DFT results

Rb4MoS4 (P-43m), applied [110]–[001] shear of +3.6% by r2SCAN -> hole mass (harmonic mean over directions) 2.352 m_e, largest spin moment on one atom 1.475 μB, energy relative to the unstrained cell 0.939 meV/atom, shear stress 0.247 GPa
HfSn2S5Se (Cm) by r²SCAN+rVV10 (remark: doubtful) -> hole mass (harmonic mean over directions) 0.469 m_e
KLaSSe (R3m) by PBEsol+SOC -> hole mass (harmonic mean over directions) 0.709 m_e
ordered Ga0.5Al0.5Sb (Pmm2) by TASK -> hole mass (harmonic mean over directions) 0.159 m_e
RbLiH2Br2Cl2 (C2), +2.4% uniaxial strain along [010], other dimensions held by PBEsol -> hole mass (harmonic mean over directions) 1.870 m_e
Li2MnBr5 (Cm) by r2SCAN (remark: doubtful) -> hole mass (harmonic mean over directions) 2.768 m_e
C6H18AlCl3N2 (Pnma), +1% [100] uniaxial strain by r²SCAN+D4 (remark: doubtful) -> hole mass (harmonic mean over directions) 3.136 m_e
CaZn2O3 (P3m1), at 3 GPa by PBEsol (remark: doubtful) -> hole mass (harmonic mean over directions) 1.170 m_e
MgHg2Te3 (Imm2) by r2SCAN -> hole mass (harmonic mean over directions) 0.160 m_e, shear modulus (Hill average) 13.68 GPa, Young's modulus (Hill average) 36.75 GPa, Poisson's ratio (Hill average) 0.343, longitudinal speed of sound in a polycrystal 2.991 km/s
Mg3Cd3S4Se2 (P3m1), +1.5% biaxial strain parallel to (0001) by r2SCAN -> hole mass (harmonic mean over directions) 0.540 m_e, energy relative to the unstrained cell 2.979 meV/atom, mean in-plane stress, positive in tension 1.334 GPa
Cs4Ag2AsP (Amm2) by mBJ -> hole mass (harmonic mean over directions) 1.525 m_e
Na2TlPO4 (I-42m) by PBEsol+D3(BJ) (remark: doubtful) -> hole mass (harmonic mean over directions) 0.893 m_e
LaPtSbO6 (P-31c) by PBEsol (remark: doubtful) -> hole mass (harmonic mean over directions) 2.670 m_e
K2HgSiTe4 (I-42m), +1.5% [001] uniaxial strain by HSE06 (remark: doubtful) -> hole mass (harmonic mean over directions) 0.777 m_e
CsAu (Pm-3m), under 2 GPa pressure by rSCAN -> hole mass (harmonic mean over directions) 0.140 m_e
Rb5CuBiAs (R3m) by r2SCAN -> hole mass (harmonic mean over directions) 1.260 m_e
Cd4SSe2Te (Pmm2), at 2 GPa by mBJ -> hole mass (harmonic mean over directions) 0.606 m_e
PbSe (Cmcm), lattice parameters set to PbS values by rev-vdW-DF2 (remark: doubtful) -> hole mass (harmonic mean over directions) 0.117 m_e [experiment: unstrained PbSe (Fm-3m): hole mass 0.34 m_e (weighted average)]
LaMnSbO6 (P312), at 6 GPa by PBEsol+U (remark: doubtful) -> hole mass (harmonic mean over directions) 3.267 m_e
RbKPb2P2 (P3m1), on the lattice of RbKPb2As2 by MGGAC -> hole mass (harmonic mean over directions) 0.638 m_e
H2Ca2O3 (P-3m1), +1.6% [11-20] uniaxial strain by r²SCAN+rVV10 (remark: doubtful) -> hole mass (harmonic mean over directions) 1.522 m_e
PbS (Cmcm) by rev-vdW-DF2 -> hole mass (harmonic mean over directions) 0.206 m_e [experiment: PbS (halite, Fm-3m): hole mass 0.1 m_e (density-of-states)]
Cr3MnO8 (Cm) by HSE06 -> hole mass (harmonic mean over directions) 0.640 m_e, largest spin moment on one atom 2.743 μB
Cs2Au2HfSe4 (C222) by PBEsol -> hole mass (harmonic mean over directions) 0.693 m_e, shear modulus (Hill average) 16.14 GPa, Young's modulus (Hill average) 40.77 GPa, Poisson's ratio (Hill average) 0.263, longitudinal speed of sound in a polycrystal 2.644 km/s